{"formula": "gaseous Ga(NMe2)3", "case": "name: tris(dimethylamido)gallium", "xc": "ωB97M-V without VV10//ωB97X-D3(BJ)", "dipole moment [D]": 0.00}
{"formula": "gaseous [BHCl2]2", "xc": "PBE0-D3(BJ)", "dipole moment [D]": 0.00, "HOMO energy [eV]": -9.05, "calculated HOMO-LUMO gap [eV]": 7.54, "zero-point energy [kJ/mol]": 89.4, "standard entropy at 298 K [J/(mol K)]": 353, "harmonic wavenumber of the strongest infrared band [cm-1]": 1608}
{"formula": "gaseous SiCl3NHN(CH3)2", "xc": "ωB97X-D3(BJ)", "dipole moment [D]": 3.40}
{"formula": "gaseous Ir(NO)", "case": "name: nitrosyliridium", "xc": "ωB97M-V without VV10//ωB97X-D3(BJ)", "dipole moment [D]": 2.86}
{"formula": "gaseous W(NtBu)2(OH)2", "xc": "PBE0-D3(BJ)", "dipole moment [D]": 1.33, "HOMO energy [eV]": -6.73, "calculated HOMO-LUMO gap [eV]": 6.17, "zero-point energy [kJ/mol]": 736.8, "standard entropy at 298 K [J/(mol K)]": 563, "harmonic wavenumber of the strongest infrared band [cm-1]": 1308}
{"formula": "gaseous [AlEt3]2", "xc": "PBE0-D3(BJ)", "dipole moment [D]": 0.75, "HOMO energy [eV]": -6.75, "calculated HOMO-LUMO gap [eV]": 6.46, "zero-point energy [kJ/mol]": 1026.3, "standard entropy at 298 K [J/(mol K)]": 654, "harmonic wavenumber of the strongest infrared band [cm-1]": 3084}
{"formula": "gaseous SbMe3", "xc": "PBE0-D3(BJ)", "dipole moment [D]": 0.66, "HOMO energy [eV]": -6.41, "calculated HOMO-LUMO gap [eV]": 6.23, "zero-point energy [kJ/mol]": 284.7, "standard entropy at 298 K [J/(mol K)]": 355, "harmonic wavenumber of the strongest infrared band [cm-1]": 827}
{"formula": "two-atom system of uncharged Ne and I in free space", "case": "positive sign corresponds to δ+ on I, lowest electronic state obtained", "xc": "scalar-relativistic r²SCAN", "dipole moment (0.5 Å apart) [D]": 0.48, "dipole moment (0.6 Å apart) [D]": 2.01, "dipole moment (0.7 Å apart) [D]": 1.36, "dipole moment (0.8 Å apart) [D]": 0.45, "dipole moment (0.9 Å apart) [D]": -0.31, "dipole moment (1 Å apart) [D]": -1.14}
{"formula": "gaseous Ir(triaz)3", "case": "triaz: 1,3-diisopropyltriazenido", "xc": "PBE0-D3(BJ)", "dipole moment [D]": 0.37, "HOMO energy [eV]": -5.33, "calculated HOMO-LUMO gap [eV]": 4.93, "zero-point energy [kJ/mol]": 1623.0, "standard entropy at 298 K [J/(mol K)]": 862, "harmonic wavenumber of the strongest infrared band [cm-1]": 1416}
{"formula": "gaseous RuH(CH3)(NH2)Cp(CO)", "xc": "ωB97X-D3(BJ)", "remark": "a species has a lower, rearranged form", "dipole moment [D]": 2.53}
{"formula": "gaseous Ta(SiH3)F4", "xc": "ωB97X-D3(BJ)", "dipole moment [D]": 0.47}
{"formula": "gaseous Ir(PF3)", "case": "name: (trifluorophosphine)iridium", "xc": "ωB97M-V without VV10//ωB97X-D3(BJ)", "dipole moment [D]": 2.86}
{"formula": "gaseous GeCl3(OPh)", "case": "name: trichloro(phenoxy)germane", "xc": "ωB97M-V without VV10//ωB97X-D3(BJ)", "dipole moment [D]": 1.43}
{"formula": "gaseous Fe(C2H4)(CO)4", "xc": "PBE0-D3(BJ)", "dipole moment [D]": 1.43, "HOMO energy [eV]": -6.96, "calculated HOMO-LUMO gap [eV]": 5.92, "zero-point energy [kJ/mol]": 235.8, "standard entropy at 298 K [J/(mol K)]": 441, "harmonic wavenumber of the strongest infrared band [cm-1]": 2121}
{"formula": "gaseous HfCp(NH2)", "case": "name: amido(cyclopentadienyl)hafnium", "xc": "ωB97M-V without VV10//ωB97X-D3(BJ)", "remark": "spin-contaminated", "dipole moment [D]": 0.54}
{"formula": "gaseous ZrF(NMe2)", "case": "name: (dimethylamido)fluorozirconium", "xc": "ωB97M-V without VV10//ωB97X-D3(BJ)", "remark": "a ground state's spin is unsure", "dipole moment [D]": 2.96}